Computed values

Calculations on F-decorated O vacancy near the interface of amorphous ZrO2 on amorphous Al2O3 (at a depth of 0.9 Å in amorphous Al2O3 from interface 1) with HISS (remark: one site in one model; shallow levels aren't counted) yield a stable charge with the Fermi level at the VBM of amorphous ZrO2 of 1 e and a stable charge with the Fermi level at the CBM of amorphous ZrO2 of 0.00 e.

Calculations on an O vacancy with added F near the interface of amorphous ZrO2 on amorphous SiO2 (0.3 Å into the amorphous ZrO2 from interface 1) with r2SCAN (remark: one site in one model; shallow levels aren't counted) yield a stable charge with the Fermi level at the VBM of amorphous ZrO2 of 1 e and a stable charge with the Fermi level at the CBM of amorphous ZrO2 of 0.00 e.